First-principles data

first saddle point along the reaction coordinate for Si–Ge cleavage by HF$_2$⁻ in water (SiGe modeled as a Si(OH)$_3$-Ge(SiH$_3$)$_3$ cluster), 3 further explicit waters, etchant at 1 mol/L, associative path; at this point: Si-F forms and H transfer by B3LYP-D4/C-PCM => Si–Ge_LG distance (LG: leaving group) 2.384 Å, abs(ν$_{imag}$) 165 cm⁻¹, silicon–fluorine separation along the forming bond 2.216 Å, entering group–reaction centre–leaving group angle 80 degrees
2nd TS for Si-Ge cleavage with HF$_2$⁻(aq) as the etching species and the Si(GeH$_3$)(OH)$_2$-GeH$_3$ cluster standing in for SiGe, 4 further explicit waters, etchant at 1 mol/L, associative path; at this point: Si-Ge breaks by B3LYP-D4/C-PCM => Si–Ge_LG distance (LG: leaving group) 3.009 Å, abs(ν$_{imag}$) 94 cm⁻¹
initial intermediate of water attack on the Si-Ge bond in Si(GeH$_3$)(OH)$_2$-GeH$_3$, a cluster model for SiGe, in aqueous solution, 2 further explicit waters, in pure water, associative path; at this point: adduct by B3LYP-D4/C-PCM => Si–Ge_LG distance (LG: leaving group) 2.503 Å
SiH(GeH$_3$)(OH)-GeH$_3$ + HF$_2$⁻ + NH$_4$⁺ (aq), TS3 of Si-Ge cleavage, SiGe cluster model, 3 further explicit waters, etchant at 1 mol/L, its parts already together, associative path; at this point: 3 H transfers by B3LYP-D4/C-PCM => Si–Ge_LG distance (LG: leaving group) 4.125 Å, abs(ν$_{imag}$) 1112 cm⁻¹
3rd TS for Si-Ge cleavage with OH⁻(aq) as the etching species and the Si(GeH$_3$)(OH)$_2$-GeH$_3$ cluster standing in for SiGe, 1 further explicit water, etchant at 1 mol/L, associative path; at this point: H transfer by B3LYP-D4/C-PCM => Si–Ge_LG distance (LG: leaving group) 4.152 Å, abs(ν$_{imag}$) 1381 cm⁻¹